Simulation summary

| formula | symmetry | functional | remark | result |
|---|---|---|---|---|
| monoclinic Ag₆Be₃SnMoSiTe₁₂ | Cm | r²SCAN+rVV10 | the magnetic order is undecided | site magnetic moment (max.) 1.47 μ_B; magnetisation μ0M 0.03 T; energy gain of the FM state over the most stable alternative spin configuration -3 meV per magnetic atom |
| monoclinic PdTi₇Si₁₆O₄₆(O₂) | P2 | r²SCANh | the magnetic order is undecided | site magnetic moment (max.) 1.34 μ_B; magnetisation μ0M 0.03 T |
| Sc2Fe2RuAl | C2/m | r²SCAN | the magnetic order is undecided | site magnetic moment (max.) 2.56 μ_B; magnetisation μ0M 0.00 T; absolute spin polarisation at the Fermi level 0.00 %; energy gain of the FM state over the most stable alternative spin configuration -3 meV per magnetic atom |
| Al3VO6 | R3 | r²SCAN+U | - | site magnetic moment (max.) 1.53 μ_B; magnetisation μ0M 0.00 T; energy gain of the FM state over the most stable alternative spin configuration -2 meV per magnetic atom |